DFT results

Task: estimate the DFT-HSE06 result for MnPbBaO4 [I4mm].
Answer: calculated energy gap 1.18 eV